Simulation summary

Ba2InO6Os [#225]
functional: HSEsol
remark: not the ground state; without LO-TO splitting
ω_max(Γ): 840 cm-1

CuPdPtSn [#119]
functional: HSE06
remark: without LO-TO splitting
ω_max(Γ): 185 cm-1

B6PSb5 [#157], applied [11-20]–[0001] shear of +4.5%
functional: PBEsol
remark: without LO-TO splitting
ω_max(Γ): 701 cm-1

BTiW [#63]
functional: PET-MAD-S 1.6 (machine-learned potential)
remark: without LO-TO splitting
ω_max(Γ): 661 cm-1

CuGaIrPd [#216]
functional: optB88-vdW
remark: without LO-TO splitting
ω_max(Γ): 209 cm-1

BrF2K [#194], at the lattice parameters of RbBrF2
functional: BEEF-vdW
remark: without LO-TO splitting
ω_max(Γ): 450 cm-1

NiAs-type scandium monotelluride [#194], under uniaxial strain of -1.5% in the [11-20] direction
functional: r2SCAN
remark: without LO-TO splitting
ω_max(Γ): 215 cm-1

KSSeTl [#46], uniaxial strain ∥ [010]: +2.25%, transverse dimensions constant
functional: PBEsol
remark: without LO-TO splitting
ω_max(Γ): 267 cm-1

Y2FeZnC [P4/mmm], +3.6% uniaxial strain along [110], other dimensions held
functional: PET-OMat-S (machine-learned potential)
remark: without LO-TO splitting
ω_max(Γ): 707 cm-1

MgMo2Si2 [#127]
functional: PET-OMat-S (machine-learned potential)
remark: without LO-TO splitting
ω_max(Γ): 502 cm-1

GeHNa [#11]
functional: PBEsol
remark: without LO-TO splitting
ω_max(Γ): 1622 cm-1

Pb2CdSnS4 [R-3m]
functional: r2SCAN
remark: without LO-TO splitting
ω_max(Γ): 248 cm-1

ordered In2.5Ga0.5S4 [#82], 8 GPa
functional: PBEsol
remark: without LO-TO splitting
ω_max(Γ): 323 cm-1

NaTaOCl4 [C2], -0.8% biaxial strain in the (100) plane
functional: r²SCAN+D3(BJ)
remark: without LO-TO splitting
ω_max(Γ): 497 cm-1

TaRuAs [F-43m]
functional: PET-OMAD-S (machine-learned potential)
remark: without LO-TO splitting
ω_max(Γ): 222 cm-1

V2FePd5 [I4/mmm]
functional: PBEsol
remark: without LO-TO splitting
ω_max(Γ): 267 cm-1